monoclinic PtNiCu$_{2}$ (010) (space group C2/m, No. 12), 3.9 Å slab | PBEsol | mean nearest-neighbour distance: 2.454 angstrom | film thickness measured between the outermost atomic centers: 2.581 angstrom | minimum interatomic distance: 2.295 angstrom
orthorhombic CsPbF$_{3}$ (space group Amm2, No. 38) | PBEsol+D3(BJ) | theoretical E$_{g}$: 2.93 eV
orthorhombic CdSb (001) (space group Pbca, No. 61), 8.7 Å slab | PBE | ionization potential: 4.46 eV
rock-salt NaF (space group Fm-3m), Li substituting for Na, 1 in 16 | PBEsol | substitution energy: -0.18 eV
SnBi (space group I-4m2), (100) surface, 15.5 Å film | LDA | E$_{vac}$ − E$_{F}$: 4.42 eV
tetragonal Sc$_{2}$GaAlN$_{4}$ (space group P4/mmm, No. 123) | PBEsol | unit cell dimension a: 3.057 angstrom | c-axis lattice parameter: 8.705 angstrom | density: 4.952 g/cm^3 | mean nearest-neighbour distance: 2.135 angstrom | minimum interatomic distance: 2.103 angstrom
ZnPbCl$_{6}$, 2D slab | LDA | reciprocal of the direction-averaged inverse hole effective mass: 1.174 mₑ
monoclinic CdMg$_{2}$ZnTe$_{4}$ (space group Cm, No. 8), In replacing Mg (site 2 of 2), In doping level: 12.5% | PBEsol (remark: doubtful) | net spin magnetisation per cell: 0.180 μ_B | largest on-site spin moment: 0.041 μ_B
rhombohedral CsKSBr$_{3}$I$_{3}$ (space group R3m, No. 160), Rb replacing Cs, site fraction 1/4 | HSE06@PBE | theoretical maximum gap around the Fermi energy: 1.478 eV | theoretical energy gap between occupied and unoccupied states: 1.478 eV
CuPt-ordered Ga$_{2}$PAs (11$\bar{2}$0), 5.9 Å slab | PBE0@PBE | ionization potential: 5.90 eV
rhombohedral Al$_{4}$P$_{2}$AsSb (11$\bar{2}$0) (space group R3m, No. 160), 8.1 Å slab | PBE | CBM depth below vacuum: 4.24 eV
rhombohedral Y$_{2}$CO (space group R$\bar{3}$m, No. 166), F replacing O, site fraction 1/7 | PBEsol | substitution energy: 0.34 eV
BiSbSeTe$_{2}$, neutral vacancy on the Bi sublattice in a sheet, 35-site supercell | PBE | thickness excluding van der Waals radii: 7.219 angstrom | mean radial displacement of the defect's first coordination shell (positive outward): -0.227 angstrom | maximum atomic displacement in the host lattice: 0.585 angstrom
TiVGe4 (space group F222), neutral Ti-on-V antisite, 36-atom cell, from the pure elements | PET-OMat-S (machine-learned potential) | defect formation energy: -0.79 eV
trigonal LiTi$_{3}$Se$_{6}$ (space group P$\bar{3}$m1, No. 164), neutral vacancy on the Ti sublattice (site 1 of 2), 30-atom host supercell, chemical potentials taken from the elemental phases | PET-OMAD-S (machine-learned potential) (remark: doubtful: it includes the strain energy of another functional's geometry) | defect formation energy: 4.59 eV
Bi2Sb2SeTe5 (space group P-1), Mg substituting for Bi, 1 in 6 | PET-MAD-S 1.6+D3(BJ) (machine-learned potential) | substitution energy: -1.45 eV
scheelite-type AgReO$_{4}$ (001), 5.8 Å slab | PBE | ionization potential: 7.47 eV
MnPtS4 (space group P2/m), sheet, 2 layers | PBE | largest on-site spin moment: 2.903 μ_B
InGaNAs (space group P3m1), (11-20) surface, 3.6 Å film | RPBE | ionization potential: 5.03 eV
rhombohedral NaLuS$_{2}$ (11$\bar{2}$0) (space group R$\bar{3}$m, No. 166), 7.7 Å slab | r2SCAN | mean nearest-neighbour distance: 2.619 angstrom | film thickness measured between the outermost atomic centers: 6.003 angstrom | minimum interatomic distance: 2.530 angstrom
tetragonal HfZrO$_{4}$ (space group I4$_{1}$/a, No. 88) | PBEsol | unit cell dimension a: 5.048 angstrom | c-axis lattice parameter: 10.31 angstrom | density: 8.439 g/cm^3 | mean nearest-neighbour distance: 2.060 angstrom | minimum interatomic distance: 2.056 angstrom
MnNiSe2 (space group R3m), sheet, 2 layers | rev-vdW-DF2 | magnetic moment: 0.80 μ_B/atom
PdSeS (space group P21/c) | rVV10 | unit cell dimension a: 5.769 angstrom | unit-cell parameter b: 5.849 angstrom | c-axis lattice parameter: 7.490 angstrom
monoclinic Hf$_{2}$TiSe$_{6}$ (space group C2/m, No. 12), 2D slab, N = 2 layers | r2SCAN | ionization potential: 5.54 eV